Calculated properties

At the TM level, stannite CuZn2GaS4 shows an E_form of -0.67 eV atom⁻¹. At the r2SCAN meta-GGA level, Mo4S7Te (R3m) shows an E_form of -0.71 eV atom⁻¹. According to DFT (PBEsol), PtB2O4 (C2/c) has an E_form of -1.58 eV atom⁻¹. According to vdW-DF3-opt1, LaAuZnGa2 (I-4m2) has an E_form of -0.62 eV atom⁻¹. According to WC, HfTiP (P-62m) has an E_form of -1.19 eV atom⁻¹. According to DFT (PBEsol), HfZr2SnC4 (P3m1) has an E_form of 0.01 eV atom⁻¹. At the rVV10 level, V3S2Se3Te (Cm) shows an E_form of -0.69 eV atom⁻¹. According to SOGGA, CsNa2As (Fm-3m) has an E_form of -0.25 eV atom⁻¹. According to DFT (PBEsol), HgBiOS (C2) has an E_form of -0.68 eV atom⁻¹. At the revTPSS level, SrGeP2O8 (C2/m) (remark: doubtful: it includes the strain energy of another functional's geometry) shows an E_form of -2.33 eV atom⁻¹. According to r2SCAN+rVV10, Cd2MnI2Cl4 (C2/m) has an E_form of -1.34 eV atom⁻¹. At the DFT (PBEsol) level, Cs2Cd2OSe2 (C2/m) shows an E_form of -1.03 eV atom⁻¹. At the PET-OMat-S (machine-learned potential) level, La4CoIr3Ge4 (I-42m) shows an E_form of -0.74 eV atom⁻¹. At the PET-OMat-S (machine-learned potential) level, WNi2 (Immm) shows an E_form of -0.08 eV atom⁻¹. According to HSE06 hybrid DFT, Rb3CrO3F3 (R3) has an E_form of -2.15 eV atom⁻¹. According to r2SCAN meta-GGA, Au3TaS3Te (R3m) has an E_form of -0.39 eV atom⁻¹. At the rMS-RPBEl level, WHfMoO6 (P312) shows an E_form of -2.04 eV atom⁻¹. According to vdW-DF2, Mg3ZnSe4 (Amm2) has an E_form of -1.26 eV atom⁻¹. According to vdW-DF-C09, TiNbMo (Imma) (remark: doubtful: it includes the strain energy of another functional's geometry) has an E_form of 0.11 eV atom⁻¹. At the DFT (PBEsol) level, In3Ga4As7 (R3m) shows an E_form of -0.23 eV atom⁻¹. According to r2SCAN meta-GGA, TiSn3S8 (R-3m) has an E_form of -0.72 eV atom⁻¹. According to DFT (PBEsol), Ti5Pb (Cmmm) has an E_form of -0.08 eV atom⁻¹. According to DFT (PBEsol), YTiMoIr2 (I-4m2) has an E_form of -0.54 eV atom⁻¹. According to r2SCAN meta-GGA, LuHfZr2 (Cmmm) has an E_form of 0.10 eV atom⁻¹.